First-principles data

Formula, Space group, Theory, Result
CrFe2Pt, P4/mmm, r2SCAN, mean Bader basin volume V_Bader of Cr 10.3 Å³; mean Bader basin volume V_Bader of Fe 11.5 Å³; mean Bader basin volume V_Bader of Pt 19.4 Å³
Ag2Au4In intermetallic, I4/mmm, r2SCAN, ΔHf -0.05 eV per atom